First-principles data

Mg4Ag3In2 (C2/m) | r2SCAN | states at the Fermi level per eV per atom of its element (Ag 4d) 0.038 | states at the Fermi level per eV per atom of its element (In 5s) 0.074 | states at the Fermi level per eV per atom of its element (In 5p) 0.55